Calculations on FeSi2Y [P2_1/m, monoclinic] with r2SCAN yield a mean Bader charge on yttrium atoms of 1.66 e, a mean Bader charge on iron atoms of -0.67 e and a mean Bader charge on silicon atoms of -0.49 e. With r2SCAN, we obtain for AuCa2CuP2 [P-6m2, hexagonal] a Re(ε) at 633 nm of 24 and an optical dielectric constant (imaginary part, 633 nm) of 13. With r2SCAN, we obtain for Al2Ho3 [P4_2/mnm, tetragonal] a closest Al–Al contact distance of 2.74 Å and a nearest-neighbour Ho–Al distance of 3.05 Å. Calculations on Al3AuNi2Zr3 [P-62m, hexagonal] with r2SCAN yield an Al 3p electron count per atom (filled states) of 2.5 and an Al 3p-band center vs. E_F (occupied states) of -3.06 eV. With r2SCAN, we obtain for Co2GaTi [Fm-3m, cubic] a Co 3d partial density of states at the Fermi level per eV per Co atom of 0.25, a Ti 3d partial density of states at the Fermi level per eV per Ti atom of 0.28, a Ga 4s partial density of states at the Fermi level per eV per Ga atom of 0.008 and a Ga 4p partial density of states at the Fermi level per eV per Ga atom of 0.14. Calculations on Y8NiPd2 [C2/m] with r2SCAN yield an Y 4d electron count per atom (filled states) of 2.1, an Y 4d-band center vs. E_F (occupied states) of -1.35 eV, a Ni 3d electron count per atom (filled states) of 8.8, a Ni 3d-band center vs. E_F (occupied states) of -2.00 eV, a Pd 4d electron count per atom (filled states) of 9.2 and a Pd 4d-band center vs. E_F (occupied states) of -3.39 eV. Calculations on Rb6Au2OBr2 [C2/m] with r2SCAN+rVV10 yield a nearest-neighbour Rb–O distance of 2.71 Å, a nearest-neighbour Rb–Br distance of 3.33 Å and a nearest-neighbour Rb–Au distance of 3.43 Å. Calculations on B2Ni6Zn [Immm, orthorhombic] with r2SCAN yield an unscreened intraband plasma energy of 2.77 eV, a lowest unscreened intraband plasma energy over electric-field directions of 2.42 eV, a position of the lowest plasmon resonance of 19.51 eV, a −ε_1/ε_2 at 633 nm of 0.30, a solar absorptance at zero transmittance of 35 % and a visible light transmission (VLT) through a 10 nm film of 22 %.